{"compound": "water-solvated [Zr(C₂O₄)(OH)₂(H₂O)₃] complex", "system": "pentagonal bipyramidal, singlet, ligand bound by 2 carboxyl O; ligand, in any protonation state: oxalate", "method": "B3LYP-D4/C-PCM with no outer waters", "r(O–H) for the most positive H [Å]": 0.971, "zero point energy E_ZP [kJ/mol]": 326.0, "CN(Zr)": 7}
{"compound": "[MoO₂(PO₄)(OH)(H₂O)]2- in aqueous media", "system": "distorted octahedral, singlet, ligand bound by 2 phosphoryl O; ligand, in any protonation state: phosphate", "method": "B3LYP-D4/C-PCM with no outer waters", "r(O–H) for the most positive H [Å]": 0.969, "zero point energy E_ZP [kJ/mol]": 159.3, "CN(Mo)": 6}
{"compound": "water-solvated [Ti(C₆H₅O₃)(OH)₃(H₂O)] complex", "system": "distorted octahedral, singlet, ligand bound by 1 carbonyl O and 1 phenolic O; ligand, in any protonation state: maltolate", "method": "B3LYP-D4/C-PCM with no outer waters", "r(O–H) for the most positive H [Å]": 0.970, "zero point energy E_ZP [kJ/mol]": 432.7, "CN(Ti)": 6}
{"compound": "[GeCl₃(OH)₂]⁻ in aqueous solution", "system": "trigonal bipyramidal, singlet", "method": "B3LYP-D4/C-PCM with no outer waters", "r(O–H) for the most positive H [Å]": 0.973, "zero point energy E_ZP [kJ/mol]": 81.4, "CN(Ge)": 5}
{"compound": "water-solvated [CeF₄(H₂O)₄] complex", "system": "dodecahedral, singlet", "method": "B3LYP-D4/C-PCM with no outer waters", "r(O–H) for the most positive H [Å]": 0.971, "zero point energy E_ZP [kJ/mol]": 265.2, "CN(Ce)": 8}
{"compound": "water-solvated [MnO₃(OH)] complex", "system": "tetrahedral, singlet", "method": "B3LYP-D4/C-PCM with no outer waters", "r(O–H) for the most positive H [Å]": 0.980, "zero point energy E_ZP [kJ/mol]": 61.6, "CN(Mn)": 4}
{"compound": "aqueous [VO2(H3SiO4)(OH)]⁻", "system": "tetrahedral, singlet, ligand bound by 1 O, protonated at O ×3; ligand, in any protonation state: silicate", "method": "B3LYP-D4/C-PCM with no outer waters", "r(O–H) for the most positive H [Å]": 0.969, "zero point energy E_ZP [kJ/mol]": 174.9, "CN(V)": 4}
{"compound": "water-solvated [Cu(H₃SiO₄)(OH)(H₂O)₃] complex", "system": "square pyramidal, doublet, ligand bound by 1 O, protonated at O ×3; ligand, in any protonation state: silicate", "method": "B3LYP-D4/C-PCM with no outer waters", "r(O–H) for the most positive H [Å]": 0.972, "zero point energy E_ZP [kJ/mol]": 353.0, "CN(Cu)": 5}
{"compound": "aqueous [Sb(NH3)(OH)3]", "system": "seesaw, singlet", "method": "B3LYP-D4/C-PCM with no outer waters", "r(O–H) for the most positive H [Å]": 0.971, "zero point energy E_ZP [kJ/mol]": 198.0, "CN(Sb)": 4}
{"compound": "water-solvated [As(C₃H₃O₄)(OH)₂] complex", "system": "trigonal pyramidal, singlet, ligand bound by 1 carboxyl O, protonated at carboxyl O; ligand, in any protonation state: malonate", "method": "B3LYP-D4/C-PCM with no outer waters", "r(O–H) for the most positive H [Å]": 0.974, "zero point energy E_ZP [kJ/mol]": 242.8, "CN(As)": 3}
{"compound": "water-solvated [MoO(H₂O₂)(O₂)₂(H₂O)] complex", "system": "roughly pentagonal bipyramidal, singlet, ligand bound by 4 O and 1 OH, protonated at O and coordinated O; ligand, in any protonation state: peroxide", "method": "B3LYP-D4/C-PCM with no outer waters", "r(O–H) for the most positive H [Å]": 0.975, "zero point energy E_ZP [kJ/mol]": 184.2, "CN(Mo)": 7}
{"compound": "[NbO(O₂)₂(OH)]2- in aqueous media", "system": "roughly pentagonal pyramidal, singlet, ligand bound by 4 O; ligand, in any protonation state: peroxide", "method": "B3LYP-D4/C-PCM with no outer waters", "r(O–H) for the most positive H [Å]": 0.969, "zero point energy E_ZP [kJ/mol]": 67.9, "CN(Nb)": 6}
{"compound": "[Ge(HO₂)(OH)₅]2- in aqueous media", "system": "octahedral, singlet, ligand bound by 1 O, protonated at O; ligand, in any protonation state: peroxide", "method": "B3LYP-D4/C-PCM with no outer waters", "r(O–H) for the most positive H [Å]": 0.969, "zero point energy E_ZP [kJ/mol]": 218.5, "CN(Ge)": 6}
{"compound": "aqueous [Fe(NH3)5(H2O)]²⁺", "system": "octahedral, quintet", "method": "B3LYP-D4/C-PCM with no outer waters", "r(O–H) for the most positive H [Å]": 0.970, "zero point energy E_ZP [kJ/mol]": 556.2, "CN(Fe)": 6}
{"compound": "[Co(C₃H₄N₂)(OH)(H₂O)₄]⁺ in aqueous solution", "system": "octahedral, quartet, ligand bound by 1 ring N, protonated at ring N; ligand, in any protonation state: pyrazole", "method": "B3LYP-D4/C-PCM with no outer waters", "r(O–H) for the most positive H [Å]": 0.971, "zero point energy E_ZP [kJ/mol]": 479.2, "CN(Co)": 6}
{"compound": "[Ce(HO₂)(H₂O)₇]³⁺ dissolved in water", "system": "distorted capped square antiprismatic, singlet, ligand bound by 1 O and 1 OH, protonated at coordinated O; ligand, in any protonation state: peroxide", "method": "B3LYP-D4/C-PCM with no outer waters", "r(O–H) for the most positive H [Å]": 0.972, "zero point energy E_ZP [kJ/mol]": 484.7, "CN(Ce)": 9}
{"compound": "water-solvated [Co(C₃H₂O₄)(H₂O)₄] complex", "system": "octahedral, quartet, ligand bound by 2 carboxyl O; ligand, in any protonation state: malonate", "method": "B3LYP-D4/C-PCM with no outer waters", "r(O–H) for the most positive H [Å]": 0.971, "zero point energy E_ZP [kJ/mol]": 399.6, "CN(Co)": 6}
{"compound": "[RuF₂(OH)₃(H₂O)]⁻ in aqueous solution", "system": "octahedral, triplet", "method": "B3LYP-D4/C-PCM with no outer waters", "r(O–H) for the most positive H [Å]": 0.973, "zero point energy E_ZP [kJ/mol]": 180.7, "CN(Ru)": 6}
{"compound": "aqueous [TiF5(H2O)]²⁻", "system": "octahedral, doublet", "method": "B3LYP-D4/C-PCM with no outer waters", "r(O–H) for the most positive H [Å]": 0.971, "zero point energy E_ZP [kJ/mol]": 84.4, "CN(Ti)": 6}
{"compound": "dication [Fe(CH₂O₂)(OH)(H₂O)₄]²⁺ in water", "system": "octahedral, sextet, ligand bound by 1 carboxyl O, protonated at carboxyl O; ligand, in any protonation state: formate", "method": "B3LYP-D4/C-PCM with no outer waters", "r(O–H) for the most positive H [Å]": 0.973, "zero point energy E_ZP [kJ/mol]": 384.5, "CN(Fe)": 6}
{"compound": "[Hf(C₆H₄O₂)(OH)₃(H₂O)]⁻ in aqueous solution", "system": "distorted octahedral, singlet, ligand bound by 2 phenolic O; ligand, in any protonation state: catecholate", "method": "B3LYP-D4/C-PCM with no outer waters", "r(O–H) for the most positive H [Å]": 0.971, "zero point energy E_ZP [kJ/mol]": 383.2, "CN(Hf)": 6}
{"compound": "[In(HP₂O₇)(OH)(H₂O)₃]⁻ in aqueous solution", "system": "octahedral, singlet, ligand bound by 2 phosphoryl O, protonated at phosphoryl O; ligand, in any protonation state: pyrophosphate", "method": "B3LYP-D4/C-PCM with no outer waters", "r(O–H) for the most positive H [Å]": 0.973, "zero point energy E_ZP [kJ/mol]": 337.9, "CN(In)": 6}
{"compound": "[RuF₅(H₂O)]2- in aqueous media", "system": "octahedral, doublet", "method": "B3LYP-D4/C-PCM with no outer waters", "r(O–H) for the most positive H [Å]": 0.973, "zero point energy E_ZP [kJ/mol]": 88.7, "CN(Ru)": 6}
{"compound": "[CoCl₄(OH)]2- in aqueous media", "system": "trigonal bipyramidal, quintet", "method": "B3LYP-D4/C-PCM with no outer waters", "r(O–H) for the most positive H [Å]": 0.973, "zero point energy E_ZP [kJ/mol]": 43.2, "CN(Co)": 5}